Calculated properties

We ran r2SCAN+rVV10 on the reaction Ga-O + CH3OH → Ga-OCH3 + H-O of one molecule with one Ga-O bond in amorphous InGaZnO4 (at one 1.86 Å bond picked as typical, with the attacked Ga bonded to 5 O, and the leaving O to 2 Ga, 1 In and 1 Zn at angles of 91°, 100° and 158° to the bond, in the product) (remark: a learned potential made the glass; other bonds change too; the attacked bond doesn't fully break) and found that its partial charge of the attacked gallium from Bader analysis is 1.94 e, its partial charge (Bader) on the leaving O is -1.26 e, its net atomic charge of the molecule's O from Bader analysis is -1.23 e and its net Bader charge on the transferring H is 0.60 e.